Calculated properties

DFT-PBEsol gives Hf4VN3 (space group P63/mmc) an atomic volume of 13 A^3/atom.
PET-OMat-S (machine-learned potential) gives TaIrO<sub>4</sub> (space group P2<sub>1</sub>/c) an atomic volume of 12 A^3/atom.